Calculated properties

DD-RSH-CAM predicts that Ir on Zr's site in ZrO2 (P42/nmc) has a shortest Ir–O separation, defect charge +1 of 1.86 angstrom, a displacement of Ir from the lattice site in charge state +1 of 0.40 angstrom, a shortest Ir–O separation, defect charge 0 of 1.95 angstrom, a displacement of Ir from the lattice site in charge state 0 of 0.36 angstrom, a shortest Ir–O separation, defect charge -1 of 2.03 angstrom and a displacement of Ir from the lattice site in charge state -1 of 0.42 angstrom.